Compound  System  Theory  Remark  Log10 of the forward rate per second (at 125 °C)  Log10 of the forward rate per second (at 400 °C)  Log10 of the reverse rate per second (at 125 °C)  Log10 of the reverse rate per second (at 400 °C)
Ge2O≡Si• center near the interface of HfO2/SiO2 with Si0.75Ge0.25(001) coherently strained to Si  0.4 Å into the Si0.75Ge0.25 from interface 4, the lower (001) face of Si0.75Ge0.25 against SiO2, total charge 0, reaction: Si-F → bare Si + F in a nearby bond  HSE06 + transition-state theory with a kT/h prefactor  one path at one site in one model; the bonds that change differ from those named; not checked against measurements  -19.7  -6.2  4.4  8.1